DFT results

Formula	Symmetry	System	Method	Remark	Result
ruthenium rhodium phosphide (RuRhP)	F4̄3m	-	r2SCAN	-	elastic constant C44 33.98 GPa; Poisson's ratio (Voigt–Reuss–Hill average) 0.371; polycrystalline longitudinal elastic wave velocity v_l 6.114 km s⁻¹; polycrystalline transverse sound velocity 2.767 km s⁻¹; θ_D from elastic constants 385.8 K
AlHgN₃O₆	R3	-	MACE-MPA-0 (machine-learned potential)	-	elastic constant C44 4.91 GPa; Poisson's ratio (Voigt–Reuss–Hill average) 0.297; polycrystalline longitudinal elastic wave velocity v_l 2.332 km s⁻¹; polycrystalline transverse sound velocity 1.253 km s⁻¹; θ_D from elastic constants 143.4 K
NiAgCu₂In₂ intermetallic	P3m1	-	PET-OMat-S (machine-learned potential)	-	elastic constant C44 24.47 GPa; Poisson's ratio (Voigt–Reuss–Hill average) 0.370; polycrystalline longitudinal elastic wave velocity v_l 3.892 km s⁻¹; polycrystalline transverse sound velocity 1.769 km s⁻¹; θ_D from elastic constants 236.8 K
Mg4RhPd2Ag	R-3m	-	SevenNet-0 (machine-learned potential)	-	elastic constant C44 19.97 GPa; Poisson's ratio (Voigt–Reuss–Hill average) 0.383; polycrystalline longitudinal elastic wave velocity v_l 4.332 km s⁻¹; polycrystalline transverse sound velocity 1.884 km s⁻¹; θ_D from elastic constants 248.8 K
Mg₃WNi₁₂ intermetallic	P4/mmm	-	SevenNet-l3i5 (machine-learned potential)	-	elastic constant C44 82.77 GPa; Poisson's ratio (Voigt–Reuss–Hill average) 0.329; polycrystalline longitudinal elastic wave velocity v_l 5.349 km s⁻¹; polycrystalline transverse sound velocity 2.702 km s⁻¹; θ_D from elastic constants 394.0 K
Ti3Ag2	I4/mmm	-	PET-OMat-S (machine-learned potential)	-	elastic constant C44 72.38 GPa; Poisson's ratio (Voigt–Reuss–Hill average) 0.362; polycrystalline longitudinal elastic wave velocity v_l 4.574 km s⁻¹; polycrystalline transverse sound velocity 2.129 km s⁻¹; θ_D from elastic constants 276.4 K
CoAg2Cu2	I4/mmm	-	EAM (force field)	-	elastic constant C44 60.18 GPa; Poisson's ratio (Voigt–Reuss–Hill average) 0.361; polycrystalline longitudinal elastic wave velocity v_l 4.226 km s⁻¹; polycrystalline transverse sound velocity 1.970 km s⁻¹; θ_D from elastic constants 272.7 K
WHf₂S₅Te	P3m1	-	r2SCAN+rVV10	-	elastic constant C44 13.55 GPa; Poisson's ratio (Voigt–Reuss–Hill average) 0.220
lanthanum cerium tin oxide (LaCe₂SnO)	P4/mmm	-	SevenNet-0 (machine-learned potential)	-	elastic constant C44 14.47 GPa; Poisson's ratio (Voigt–Reuss–Hill average) 0.361; polycrystalline longitudinal elastic wave velocity v_l 3.580 km s⁻¹; polycrystalline transverse sound velocity 1.669 km s⁻¹; θ_D from elastic constants 192.9 K
Ba₂Al₇Sn intermetallic	P4̄m2	-	PET-OMat-S (machine-learned potential)	-	elastic constant C44 36.74 GPa; Poisson's ratio (Voigt–Reuss–Hill average) 0.270; polycrystalline longitudinal elastic wave velocity v_l 4.639 km s⁻¹; polycrystalline transverse sound velocity 2.603 km s⁻¹; θ_D from elastic constants 295.7 K
lithium orthophosphate (Li₃PO₄)	I4̄2m	-	SevenNet-0 (machine-learned potential)	-	elastic constant C44 53.23 GPa; Poisson's ratio (Voigt–Reuss–Hill average) 0.264; polycrystalline longitudinal elastic wave velocity v_l 7.049 km s⁻¹; polycrystalline transverse sound velocity 3.995 km s⁻¹; θ_D from elastic constants 612.6 K
MgScTa intermetallic	I4mm	on the lattice of MgScZr	PBEsol	-	elastic constant C44 58.02 GPa
Al6MoO12	R-3	-	PET-OMAD-S (machine-learned potential)	-	elastic constant C44 141.3 GPa; Poisson's ratio (Voigt–Reuss–Hill average) 0.276; polycrystalline longitudinal elastic wave velocity v_l 9.337 km s⁻¹; polycrystalline transverse sound velocity 5.190 km s⁻¹; θ_D from elastic constants 825.5 K
CoPd₃Ni₃ intermetallic	R3m	-	SevenNet-0 (machine-learned potential)	-	elastic constant C44 42.57 GPa; Poisson's ratio (Voigt–Reuss–Hill average) 0.363; polycrystalline longitudinal elastic wave velocity v_l 4.956 km s⁻¹; polycrystalline transverse sound velocity 2.297 km s⁻¹; θ_D from elastic constants 327.7 K
Sc₄CPb₂	I4/mmm	-	PBEsol	-	elastic constant C44 23.06 GPa; Poisson's ratio (Voigt–Reuss–Hill average) 0.263; polycrystalline longitudinal elastic wave velocity v_l 4.530 km s⁻¹; polycrystalline transverse sound velocity 2.570 km s⁻¹; θ_D from elastic constants 308.2 K
Ni₉PdSn₂ intermetallic	P4/mmm	-	MACE-MPA-0 (machine-learned potential)	-	elastic constant C44 103.8 GPa; Poisson's ratio (Voigt–Reuss–Hill average) 0.303; polycrystalline longitudinal elastic wave velocity v_l 5.397 km s⁻¹; polycrystalline transverse sound velocity 2.870 km s⁻¹; θ_D from elastic constants 409.7 K
Zr2FeNi9	P4/mmm	-	EAM (force field)	-	elastic constant C44 94.59 GPa; Poisson's ratio (Voigt–Reuss–Hill average) 0.349; polycrystalline longitudinal elastic wave velocity v_l 4.854 km s⁻¹; polycrystalline transverse sound velocity 2.335 km s⁻¹; θ_D from elastic constants 340.2 K
Ga4Al3N2As5	R3m	-	PET-OMAD-S (machine-learned potential)	-	elastic constant C44 33.87 GPa; Poisson's ratio (Voigt–Reuss–Hill average) 0.345; hardness (Vickers, empirical estimate) 4.212 GPa; polycrystalline longitudinal elastic wave velocity v_l 4.982 km s⁻¹; polycrystalline transverse sound velocity 2.424 km s⁻¹; θ_D from elastic constants 303.6 K
scandium aluminum oxide (Sc₉Al₃O₂)	P3̄m1	-	MACE-MPA-0 (machine-learned potential)	-	elastic constant C44 42.65 GPa; Poisson's ratio (Voigt–Reuss–Hill average) 0.233; polycrystalline longitudinal elastic wave velocity v_l 6.510 km s⁻¹; polycrystalline transverse sound velocity 3.843 km s⁻¹; θ_D from elastic constants 479.7 K
VPt₃ intermetallic	P6₃/mmc	-	MACE-MPA-0 (machine-learned potential)	-	elastic constant C44 60.49 GPa; Poisson's ratio (Voigt–Reuss–Hill average) 0.334; polycrystalline longitudinal elastic wave velocity v_l 4.481 km s⁻¹; polycrystalline transverse sound velocity 2.237 km s⁻¹; θ_D from elastic constants 303.6 K
Fe₃Pt₂Co₅ intermetallic	P4/mmm	-	SevenNet-l3i5 (machine-learned potential)	-	elastic constant C44 122.1 GPa; Poisson's ratio (Voigt–Reuss–Hill average) 0.371
Nb₅MnPt₄ intermetallic	P4/mmm	-	PET-OMat-S (machine-learned potential)	-	elastic constant C44 24.83 GPa; Poisson's ratio (Voigt–Reuss–Hill average) 0.391; polycrystalline longitudinal elastic wave velocity v_l 4.581 km s⁻¹; polycrystalline transverse sound velocity 1.940 km s⁻¹; θ_D from elastic constants 258.2 K
Zr₂TaCu₃ intermetallic	P4/mmm	-	PET-OMat-S (machine-learned potential)	-	elastic constant C44 49.08 GPa; Poisson's ratio (Voigt–Reuss–Hill average) 0.401
CoPdSi4	R-3m	-	PET-OMat-S (machine-learned potential)	-	elastic constant C44 49.43 GPa; Poisson's ratio (Voigt–Reuss–Hill average) 0.357; polycrystalline longitudinal elastic wave velocity v_l 6.108 km s⁻¹; polycrystalline transverse sound velocity 2.880 km s⁻¹; θ_D from elastic constants 396.5 K
Ni₂AgCu₂ intermetallic	I4mm	-	PET-OMat-S (machine-learned potential)	-	elastic constant C44 77.19 GPa; Poisson's ratio (Voigt–Reuss–Hill average) 0.345; polycrystalline longitudinal elastic wave velocity v_l 4.748 km s⁻¹; polycrystalline transverse sound velocity 2.309 km s⁻¹; θ_D from elastic constants 332.4 K
Sc₂Co₃Al intermetallic	P6₃/mmc	on the lattice of Sc2Co3In	PET-OMat-S (machine-learned potential)	doubtful: it relaxed to a cell whose proportions differ from the given one's by over 8%	elastic constant C44 24.50 GPa; Poisson's ratio (Voigt–Reuss–Hill average) 0.320
Cr₂Hf₃C₄N	R3m	-	MACE-MPA-0 (machine-learned potential)	-	elastic constant C44 156.5 GPa; Poisson's ratio (Voigt–Reuss–Hill average) 0.243; polycrystalline longitudinal elastic wave velocity v_l 6.409 km s⁻¹; polycrystalline transverse sound velocity 3.732 km s⁻¹; θ_D from elastic constants 557.5 K
ZnHgSeTe	P4̄m2	-	Stillinger-Weber (force field)	-	elastic constant C44 20.66 GPa; Poisson's ratio (Voigt–Reuss–Hill average) 0.345; polycrystalline longitudinal elastic wave velocity v_l 3.250 km s⁻¹; polycrystalline transverse sound velocity 1.579 km s⁻¹; θ_D from elastic constants 174.0 K
HfTi3C2Se2	P3m1	-	PET-OMat-S (machine-learned potential)	-	elastic constant C44 123.1 GPa; Poisson's ratio (Voigt–Reuss–Hill average) 0.209; polycrystalline longitudinal elastic wave velocity v_l 6.413 km s⁻¹; polycrystalline transverse sound velocity 3.890 km s⁻¹; θ_D from elastic constants 528.9 K
sodium thallium zinc phosphide (NaTlZn₂P₂)	P3̄m1	-	PET-OMat-S (machine-learned potential)	-	elastic constant C44 14.04 GPa; Poisson's ratio (Voigt–Reuss–Hill average) 0.241; polycrystalline longitudinal elastic wave velocity v_l 3.750 km s⁻¹; polycrystalline transverse sound velocity 2.192 km s⁻¹; θ_D from elastic constants 255.4 K
sodium gold selenide (NaAuSe)	P6₃/mmc	on the lattice of NaAuTe	LDA	-	elastic constant C44 8.87 GPa; Poisson's ratio (Voigt–Reuss–Hill average) 0.296; polycrystalline longitudinal elastic wave velocity v_l 2.363 km s⁻¹; polycrystalline transverse sound velocity 1.271 km s⁻¹; θ_D from elastic constants 145.6 K
FePt₂Ni intermetallic	I4/mmm	-	EAM (force field)	-	elastic constant C44 88.66 GPa; Poisson's ratio (Voigt–Reuss–Hill average) 0.384; polycrystalline longitudinal elastic wave velocity v_l 4.134 km s⁻¹; polycrystalline transverse sound velocity 1.794 km s⁻¹; θ_D from elastic constants 258.4 K